Simulation summary

We ran r2SCAN+rVV10 on BaHg3Bi2 in C2/m and found that its magnetic moment is 0.00 Bohr magnetons per atom. When Sm2MgSe4 in Fd-3m is calculated with r2SCAN+rVV10 (remark: 4f moments left out), the magnetic moment is 0.00 Bohr magnetons per atom. We ran DFT-r2SCAN on La2PdCu5 in Cmcm and found that its magnetic moment is 0.00 Bohr magnetons per atom. We ran r2SCAN+rVV10 on hexagonal Bi1 Nb3 Te3 in P6₃/m, #176 and found that its magnetic moment is 0.00 Bohr magnetons per atom. When hexagonal S6 Sn1 Ta3 in P6₃/mcm, #193 is calculated with DFT-r2SCAN, the magnetic moment is 0.00 Bohr magnetons per atom. When Sc2Co12Ge7 in P-6 is calculated with DFT-r2SCAN, the magnetic moment is 0.00 Bohr magnetons per atom. We ran DFT-HSE06 on wolframite-type InNbO₄ and found that its magnetic moment is 0.00 Bohr magnetons per atom. When monoclinic C5 Nb4 Ta2 in C2/m, #12 is calculated with DFT-r2SCAN, the magnetic moment is 0.00 Bohr magnetons per atom. We ran DFT-r2SCAN on tetragonal Cr1 Ni12 Zn3 in P4/mmm, #123 and found that its magnetic moment is 0.16 Bohr magnetons per atom. When ecandrewsite (ZnTiO₃) is calculated with r2SCAN+rVV10, the magnetic moment is 0.00 Bohr magnetons per atom. We ran r2SCAN+rVV10 on La6ZnSb15 in Imm2 and found that its magnetic moment is 0.00 Bohr magnetons per atom. We ran DFT-PBEsol on tetragonal Au3 Zr2 in P4/nmm, #129 and found that its magnetic moment is 0.00 Bohr magnetons per atom. We ran r2SCAN+U on tetragonal Ba1 O12 Ti6 in I4/m, #87 (remark: the magnetic order is undecided) and found that its magnetic moment is 0.11 Bohr magnetons per atom. When orthorhombic GeS in Pnma is calculated with optB88-vdW, the magnetic moment is 0.00 Bohr magnetons per atom. We ran HSEsol on Tl3ZnCl5 in I4/mcm and found that its magnetic moment is 0.00 Bohr magnetons per atom. When monoclinic Ba4 Mg1 in C2/m, #12 is calculated with DFT-r2SCAN, the magnetic moment is 0.02 Bohr magnetons per atom. We ran DFT-r2SCAN on tetragonal Hf5 Hg3 in I4/mcm, #140 (remark: the magnetic order is undecided) and found that its magnetic moment is 0.25 Bohr magnetons per atom. When orthorhombic Ni5 Si3 Y1 in Pnma, #62 is calculated with DFT-r2SCAN, the magnetic moment is 0.00 Bohr magnetons per atom. When orthorhombic perovskite LaGaO₃ is calculated with DFT-HSE06, the magnetic moment is 0.00 Bohr magnetons per atom. We ran HSEsol on monoclinic Mg15 S8 Sr1 Te8 in C2, #5 and found that its magnetic moment is 0.00 Bohr magnetons per atom. We ran DFT-r2SCAN on monoclinic Co1 Cu3 Y4 in Pm, #6 and found that its magnetic moment is 0.00 Bohr magnetons per atom. When orthorhombic Ge1 Pd1 S1 in Pca2₁, #29 is calculated with DFT-r2SCAN, the magnetic moment is 0.00 Bohr magnetons per atom. We ran DFT-r2SCAN on Bi3Cd5O12 in P-62m and found that its magnetic moment is 0.00 Bohr magnetons per atom. We ran DFT-r2SCAN on orthorhombic Ba3 Rh1 Zn3 in Cmcm, #63 and found that its magnetic moment is 0.00 Bohr magnetons per atom. We ran r2SCAN+rVV10 on triclinic Cd₃Mo(H₂PO₃)₈·4H₂O in P1, #1 (remark: the magnetic order is undecided) and found that its magnetic moment is 0.06 Bohr magnetons per atom. We ran DFT-r2SCAN on orthorhombic Ca₂Ge and found that its magnetic moment is 0.00 Bohr magnetons per atom. When orthorhombic Cu1 In3 P2 Te2 in Fmm2, #42 is calculated with DFT-r2SCAN, the magnetic moment is 0.00 Bohr magnetons per atom. We ran DFT-r2SCAN on monoclinic Hf3 Si4 Zr2 in P2₁/c, #14 and found that its magnetic moment is 0.00 Bohr magnetons per atom. We ran DFT-r2SCAN on rhombohedral C3 Dy2 Fe17 in R3̄m, #166 (remark: 4f moments left out) and found that its magnetic moment is 1.90 Bohr magnetons per atom. When V2MnSi6 in C222 is calculated with DFT-r2SCAN, the magnetic moment is 0.11 Bohr magnetons per atom. When rhombohedral Pt2 Sr3 in R3̄, #148 is calculated with r2SCAN+rVV10, the magnetic moment is 0.00 Bohr magnetons per atom. When monoclinic Sb1 Te5 in P2/m, #10 is calculated with r2SCAN+D4, the magnetic moment is 0.00 Bohr magnetons per atom.